Computed values

NiSb7Te6 (P1), middle pair by LDA+U (remark: doubtful: it includes the strain energy of another functional's geometry) => interaction energy of the pair (negative for attraction) -0.439 eV
Nb$_3$WSe$_8$ (Cm, monoclinic), atomically thin sheet, 1L by r2SCAN (remark: doubtful: it includes the strain energy of another functional's geometry) => formation energy -0.87 eV/atom